{"compound": "MoReS4", "space_group": "P-6m2", "system": "at 0.5 GPa", "method": "PBE+D3(BJ)", "ΔV/V0 [%]": -0.888}
{"compound": "ordered HgSe0.5Te0.5", "space_group": "P-4m2", "method": "GGA-PBE", "lowest zone-centre optic mode frequency (negative when imaginary) [cm-1]": 14.95}
{"compound": "TiMo2C3", "space_group": "P-6m2", "system": "+4.5% (0001) biaxial strain", "method": "r²SCAN", "density of states within about 0.4 eV of the Fermi energy [states/eV per atom]": 0.415}
{"compound": "Cd4CuGaO6", "space_group": "P2/m", "system": "at 4.5 GPa", "method": "PET-OMat-S (machine-learned potential)", "cell volume per atom [A^3/atom]": 12}